Calculated properties

When substitutional S on Ru sites at the RuAl(110)/3C-SiC(111) interface (Si-terminated SiC) (solute coverage 1 atom per 1.64 nm², 13:20 coincidence cell, 16.1° rotation, SiC strained 0.8% and -1.3%) is calculated with r²SCAN (remark: not checked against measurements; an idealized interface, with no sites tried inside the SiC; the host has moments that may be an artifact), the E_seg^FS, substitutional solute from bulk RuAl to the RuAl fracture surface (negative = bound) is -2.82 eV. We ran r²SCAN on Cu substituting for Ru at the coincidence interface of RuAl(110) with Ti-terminated TiN(111) (one solute atom per 1.64 nm², matched at 13:21 surface cells, rotated by 11.3°, TiN strained by 1.7% and -1.2%) (remark: not checked against measurements; an idealized interface, with no sites tried inside the TiN; the conductor would break within itself first) and found that its E_seg^FS, substitutional solute from bulk RuAl to the RuAl fracture surface (negative = bound) is -0.52 eV. We ran r²SCAN on the Cl-for-Ru substitution at the coincidence-type interphase boundary between (110)-oriented RuAl and (0001)-oriented Ti (area per solute 1.26 nm², surface cell ratio 10:18, relative rotation 5.3°, residual Ti strain -2.2% / -4.2%) (remark: not checked against measurements; an idealized interface, with no sites tried inside the Ti; a lower structure may exist; a lower, rearranged form isn't counted; the conductor would break within itself first) and found that its E_seg^FS, substitutional solute from bulk RuAl to the RuAl fracture surface (negative = bound) is -4.69 eV. When Ru substituting for Al at the metastable form of the coincidence interface of RuAl(110) with O-terminated α-quartz SiO2(0001) (SiO₂ strained 1.1% and -1% to fit a 10:6 surface-cell match at 0°, antisite density one per 1.26 nm²) is calculated with r²SCAN (remark: not checked against measurements; an idealized interface, with no sites tried inside the SiO2; the partner has distorted; the clean interface may be only metastable; the host has moments that may be an artifact; the interface was relaxed in a higher electronic state; the conductor would break within itself first; the fracture surfaces are metastable; the bare oxygen-rich face may have a lower form), the surface segregation energy E_seg^surf relative to the antisite in bulk RuAl, antisite on the RuAl fracture surface (negative if bound) is -0.13 eV.